Computed values

Compound & Case & Method & Shortest hafnium–hydrogen distance, from the molecule to the surface [Å] \\
\hline
H-capped germanium (100)-(2×1) surface, one H on each atom of the dimers & tetrakis(dimethylamido)hafnium adsorbed, 1.28 nm² cell & r2SCAN+rVV10 & 3.11 \\